{"formula": "CVZr", "sg": "No. 11", "xc": "DFT-PBEsol", "remark": "without LO-TO splitting", "highest zone-center phonon [cm-1]": 665}
{"formula": "AuClI2Li4", "sg": "No. 10", "xc": "r²SCAN+D3(BJ)-ATM+SOC", "calculated band gap [eV]": 1.74}